DFT results

CoFeGa2 (I4/mmm, #139) by r2SCAN meta-GGA → shear modulus 75.3 GPa, Young's modulus 195 GPa, Poisson ratio 0.29, density 8.67 g/cm³, hydrostatic bulk modulus 154 GPa, universal anisotropy index 0.68
vacancy-ordered double perovskite potassium hexachlorostannate (Fm-3m, #225) by r²SCAN+rVV10 → shear modulus 10.3 GPa, Young's modulus 26.3 GPa, Poisson ratio 0.28, density 2.82 g/cm³, hydrostatic bulk modulus 19.8 GPa, universal anisotropy index 0.58 [observed: density = 2.7 g/cm³ (specific gravity), bulk modulus = 14.3 GPa]
BrCPr2 (P6_3/mmc, #194) by r2SCAN meta-GGA → shear modulus 40.2 GPa, Young's modulus 101 GPa, Poisson ratio 0.26, density 6.45 g/cm³, hydrostatic bulk modulus 69.1 GPa, universal anisotropy index 0.00
CuGdGe (P6_3/mmc, #194) by r2SCAN meta-GGA → shear modulus 58.6 GPa, Young's modulus 145 GPa, Poisson ratio 0.24, density 8.30 g/cm³, hydrostatic bulk modulus 89.9 GPa, universal anisotropy index 0.44
AuNSr2 (R-3m, #166) by r2SCAN meta-GGA → shear modulus 26.1 GPa, Young's modulus 66.4 GPa, Poisson ratio 0.27, density 6.62 g/cm³, hydrostatic bulk modulus 48.1 GPa, universal anisotropy index 0.49
C2HfSn2Zr3 (P3m1, #156) by r2SCAN meta-GGA → shear modulus 88.3 GPa, Young's modulus 219 GPa, Poisson ratio 0.24, density 8.28 g/cm³, hydrostatic bulk modulus 139 GPa, universal anisotropy index 0.06
As2SeY3 (P-3m1, #164) by r2SCAN meta-GGA → shear modulus 54.7 GPa, Young's modulus 134 GPa, Poisson ratio 0.22, density 5.60 g/cm³, hydrostatic bulk modulus 80.6 GPa, universal anisotropy index 0.56
Mg2Pd3Sb (P-3m1, #164) by r2SCAN meta-GGA → shear modulus 36.4 GPa, Young's modulus 98.7 GPa, Poisson ratio 0.36, density 8.18 g/cm³, hydrostatic bulk modulus 115 GPa, universal anisotropy index 2.6
4Hb-TaSe2 (P63/mmc) by r²SCAN+rVV10 → shear modulus 30.3 GPa, Young's modulus 74.4 GPa, Poisson ratio 0.23, density 8.51 g/cm³, hydrostatic bulk modulus 35.5 GPa, universal anisotropy index 3.5 [observed: TaSe2 (phase not stated): bulk modulus = 44 GPa; TaSe2 (α): density = 8.6 g/cm³]
vanadyl molybdate (P4/n, #85) by r²SCAN+U+rVV10 → shear modulus 36.6 GPa, Young's modulus 83.0 GPa, Poisson ratio 0.13, density 4.25 g/cm³, hydrostatic bulk modulus 33.3 GPa, universal anisotropy index 2.2
CoLa6PtRh2 (R3, #146) by r2SCAN meta-GGA → shear modulus 14.6 GPa, Young's modulus 39.6 GPa, Poisson ratio 0.35, density 7.33 g/cm³, hydrostatic bulk modulus 45.3 GPa, universal anisotropy index 0.26
tau-boride B6Hf2Ni21 by r2SCAN meta-GGA → shear modulus 93.8 GPa, Young's modulus 250 GPa, Poisson ratio 0.33, density 9.55 g/cm³, hydrostatic bulk modulus 246 GPa, universal anisotropy index 0.00